Simulation summary

## Pb3 Se4 Sn1 (No. 65), Bi substituting for Pb (site 2 of 2), 16.7% Bi doping
r2SCAN results
remark: doubtful
lattice parameter along the a axis: 8.712 Å

## Al1 C2 Ta3 (No. 194), Pt substituting for Al, site fraction 1/8
r2SCAN results
lattice parameter along the a axis: 3.094 Å
lattice parameter c: 19.18 Å
⟨dNN⟩ (dopant site, 12-fold coordination): 2.976 Å
atomic volume change ΔΩ/Ω0: 0.279 %

## Mo3 Te8 V1 (No. 44)
rVV10 results
lattice parameter along the a axis: 3.608 Å
lattice parameter b: 28.03 Å
lattice parameter c: 6.275 Å

## Al1 In3 N3 P1 (No. 156), Ga substituting for In (next to 4 N), site fraction 1/12
r2SCAN results
lattice parameter along the a axis: 3.534 Å
lattice parameter c: 11.88 Å
⟨dNN⟩ (dopant site, 4-fold coordination): 2.006 Å
atomic volume change ΔΩ/Ω0: -1.991 %

## Cl6 Cr1 Na1 Rb2 (No. 225)
PBEsol results
lattice parameter along the a axis: 10.05 Å
observed: a = 10.1 Å (cubic)

## Cd3 Te4 Zn1 (No. 121)
PBEsol results
lattice parameter along the a axis: 6.367 Å
lattice parameter c: 12.71 Å
mass per unit volume: 5.883 g cm⁻³
nearest-neighbor distance averaged over all atoms: 2.695 Å
average distance d_avg from Te to the 4 nearest atoms: 2.757 Å

## GeSi15 (Pmm2)
PBEsol results
lattice parameter along the a axis: 3.856 Å
lattice parameter b: 7.711 Å
lattice parameter c: 10.87 Å

## K5PdO2I (P4/mmm), Sr substituting for K (14-fold site), 1 in 20
r2SCAN results
lattice parameter along the a axis: 5.320 Å
lattice parameter c: 9.153 Å
⟨dNN⟩ (dopant site, 2-fold coordination): 2.331 Å
atomic volume change ΔΩ/Ω0: -0.170 %

## CdI2-type SiS₂ (No. 164), Ni substituting for Si, site fraction 1/9
r²SCAN+rVV10 results
lattice parameter along the a axis: 3.274 Å
lattice parameter c: 5.848 Å
⟨dNN⟩ (dopant site, 6-fold coordination): 2.275 Å
atomic volume change ΔΩ/Ω0: -0.841 %

## ZrTiN2 (C2/m)
r2SCAN results
lattice parameter along the a axis: 10.38 Å
lattice parameter b: 3.133 Å
lattice parameter c: 5.444 Å
mass per unit volume: 6.362 g cm⁻³
nearest-neighbor distance averaged over all atoms: 2.161 Å
angle between the a and c axes of the conventional cell: 99.97 °

## Al3 Ga3 N7 Sc1 (No. 8), Cd substituting for Al (site 2 of 3), site fraction 1/9
r2SCAN results
lattice parameter along the a axis: 10.59 Å
lattice parameter b: 3.206 Å
lattice parameter c: 9.610 Å
⟨dNN⟩ (dopant site, 4-fold coordination): 2.195 Å
atomic volume change ΔΩ/Ω0: 2.174 %

## Ba2 Hf1 Nb1 O6 (No. 139)
r2SCAN results
lattice parameter along the a axis: 5.853 Å
lattice parameter c: 8.273 Å

## P2WO8 (C2/m)
r²SCAN+rVV10 results
lattice parameter along the a axis: 15.39 Å
lattice parameter b: 5.147 Å
lattice parameter c: 6.901 Å
angle between the a and c axes of the conventional cell: 102.6 °

## Al1 As4 Ga2 In1 (No. 38), Ge substituting for In, site fraction 1/8
r2SCAN results
lattice parameter along the a axis: 4.082 Å
lattice parameter b: 8.169 Å
lattice parameter c: 11.58 Å
⟨dNN⟩ (dopant site, 4-fold coordination): 2.466 Å
atomic volume change ΔΩ/Ω0: -0.147 %

## As3 Ga2 In2 N1 (No. 25)
r2SCAN results
lattice parameter along the a axis: 3.980 Å
lattice parameter b: 7.942 Å
lattice parameter c: 5.557 Å
mass per unit volume: 5.747 g cm⁻³
nearest-neighbor distance averaged over all atoms: 2.287 Å
mean nearest-neighbour (NN) separation for gallium: 1.997 Å

## Au1 Co1 Ir2 La6 (No. 146)
r2SCAN results
lattice parameter along the a axis: 7.231 Å
lattice parameter c: 20.05 Å